Calculated properties

LAK predicts that SrHfSb6 (space group Cm) (at 1.5 GPa) has a near-Fermi-level density of states (DOS, window half-width ≈ 0.2 eV) of 0.423 states/eV per atom.
DFT-LDA predicts that Sn2SSe2Te (space group P3m1) has a near-Fermi-level density of states (DOS, window half-width ≈ 0.2 eV) of 0.467 states/eV per atom.
GGA-PBEsol predicts that SrCaPbFeO6 (space group F-43m) (remark: doubtful) has a near-Fermi-level density of states (DOS, window half-width ≈ 0.2 eV) of 0.215 states/eV per atom and a spin polarization P close to the Fermi level of -59.30 %.
PBE+SOC predicts that GaAlNAs (space group P3m1) has a near-Fermi-level density of states (DOS, window half-width ≈ 0.2 eV) of 0.097 states/eV per atom.
GGA-PBEsol predicts that HfVS4 (space group Cmmm) has a near-Fermi-level density of states (DOS, window half-width ≈ 0.2 eV) of 0.600 states/eV per atom, a spin polarization P close to the Fermi level of 83.59 % and a maximum local spin moment of 1.006 Bohr magnetons.
rSCAN predicts that TaNbN2 (space group P-6m2) (using the TaNbC2 cell parameters) (remark: doubtful) has a near-Fermi-level density of states (DOS, window half-width ≈ 0.2 eV) of 0.054 states/eV per atom.
DFT-LDA gives GaAlNSb (space group R3m) a near-Fermi-level density of states (DOS, window half-width ≈ 0.2 eV) of 0.244 states/eV per atom.
rSCAN predicts that Pd2Ge (space group P63/mmc) has a near-Fermi-level density of states (DOS, window half-width ≈ 0.2 eV) of 0.468 states/eV per atom.
GGA-PBEsol gives PtNi3Si4 (space group R3) a near-Fermi-level density of states (DOS, window half-width ≈ 0.2 eV) of 0.397 states/eV per atom.
r²SCAN gives ZrCo2 (space group Fd-3m) ((001) in-plane biaxial strain of +1.5%) a near-Fermi-level density of states (DOS, window half-width ≈ 0.2 eV) of 1.243 states/eV per atom, an elastic strain energy of 5.559 meV atom⁻¹ and an average in-plane stress (tensile positive) of 4.241 GPa.
WC gives NbTiN2 (space group P4/mmm) ((100) in-plane biaxial strain of -1%) a near-Fermi-level density of states (DOS, window half-width ≈ 0.2 eV) of 0.434 states/eV per atom and an average electron speed at the Fermi level of 8.117 10⁵ m/s.
WC gives MoSiC2 (space group P-4m2) a near-Fermi-level density of states (DOS, window half-width ≈ 0.2 eV) of 0.669 states/eV per atom and an average electron speed at the Fermi level of 3.913 10⁵ m/s.
AM05 gives PdInSn2 (space group P-3m1) (+2.4% biaxial strain in the (10-10) plane) a near-Fermi-level density of states (DOS, window half-width ≈ 0.2 eV) of 0.400 states/eV per atom and an average electron speed at the Fermi level of 7.709 10⁵ m/s.
r²SCAN predicts that MoNi (space group R-3m) (using the MoCu cell parameters) has a near-Fermi-level density of states (DOS, window half-width ≈ 0.2 eV) of 1.164 states/eV per atom, an average electron speed at the Fermi level of 4.424 10⁵ m/s, a spin polarization P close to the Fermi level of -13.90 % and a maximum local spin moment of 0.356 Bohr magnetons.
rev-vdW-DF2 gives WNbSe2Te2 (space group P3m1) a near-Fermi-level density of states (DOS, window half-width ≈ 0.2 eV) of 0.573 states/eV per atom.
GGA-PBEsol predicts that AgCuAl (space group P3m1) (uniaxial [0001] strain of +2.4%, laterally clamped) has a near-Fermi-level density of states (DOS, window half-width ≈ 0.2 eV) of 0.308 states/eV per atom, an average electron speed at the Fermi level of 9.357 10⁵ m/s and a uniaxial stress (+ tensile, − compressive) of 4.560 GPa.
GGA-PBEsol gives Ni3In3Sn2 (space group Pm) a near-Fermi-level density of states (DOS, window half-width ≈ 0.2 eV) of 0.429 states/eV per atom.
rev-vdW-DF2 predicts that MnRuP2 (space group P21/m) (-1.5% biaxial strain in the (100) plane) has a near-Fermi-level density of states (DOS, window half-width ≈ 0.2 eV) of 0.494 states/eV per atom, an elastic strain energy of 6.759 meV atom⁻¹ and an average in-plane stress (tensile positive) of -6.120 GPa.
r²SCAN+rVV10 gives CuSn3O4 (space group P4mm) ((001) in-plane biaxial strain of +0.8%) a near-Fermi-level density of states (DOS, window half-width ≈ 0.2 eV) of 0.202 states/eV per atom.
GGA-PBEsol predicts that TiTaO4 (space group Cmmm) has a near-Fermi-level density of states (DOS, window half-width ≈ 0.2 eV) of 0.539 states/eV per atom, a spin polarization P close to the Fermi level of 37.71 % and a maximum local spin moment of 0.350 Bohr magnetons.
GGA-PBE predicts that ScTaPb2Ge2 (space group C2) (+1.5% biaxial strain in the (100) plane) has a near-Fermi-level density of states (DOS, window half-width ≈ 0.2 eV) of 0.462 states/eV per atom, an elastic strain energy of 4.851 meV atom⁻¹ and an average in-plane stress (tensile positive) of 2.399 GPa.
SCAN gives TiIr2PtSi4 (space group Pm) (-3% uniaxial deformation along [010]) a near-Fermi-level density of states (DOS, window half-width ≈ 0.2 eV) of 0.459 states/eV per atom.
r²SCAN+rVV10 gives CdO (cadmium(II) oxide) (space group P4/nmm) (remark: doubtful) a near-Fermi-level density of states (DOS, window half-width ≈ 0.2 eV) of 0.080 states/eV per atom.
PBE+U predicts that TmLi2In (space group Fm-3m) (remark: doubtful: the cell isn't fully relaxed) has a near-Fermi-level density of states (DOS, window half-width ≈ 0.2 eV) of 2.364 states/eV per atom, an average electron speed at the Fermi level of 0.967 10⁵ m/s, a spin polarization P close to the Fermi level of -83.23 % and a maximum local spin moment of 1.383 Bohr magnetons.